Simulation summary

Formula & Symmetry & Case & Theory & Remark & Principal value of A(⁶⁹Ga) closest to zero [MHz] & ⁶⁹Ga A-tensor eigenvalue of intermediate magnitude [MHz] & Principal value of A(⁶⁹Ga) with the greatest magnitude [MHz] \\
\hline
GaN & - & Hg$_{\mathrm{Ga}}$, charge +1, spin 1, about Cs symmetry, nucleus: Ga with 4 N at 1.93 to 1.95 Å, 3.91 Å from the atom with the most spin, mean of 2 alike & HSE & the isotropic part lacks core polarization & -15.1 & -17.9 & -19.1 \\
β-Ga2O3 & C2/m & Tc on Ga's site, charge +3, spin 1/2, on the Ga site with 4 O at a mean 1.84 Å, about Cs symmetry, nucleus: Ga with 4 O at 1.81 to 1.97 Å, 3.16 Å from the atom with the most spin, mean of 2 alike & HSE & the isotropic part lacks core polarization & 25.7 & 25.7 & 38.3 \\
AsGa & - & O$_{\mathrm{As}}$-Ga$_{\mathrm{As}}$ complex, charge 0, spin 1/2, about C1 symmetry, nucleus: Ga with 3 As at 2.46 to 2.50 Å and 1 Ga at 2.49 Å, 2.49 Å from the atom with the most spin & HSE & the isotropic part lacks core polarization & 268 & 274 & 345 \\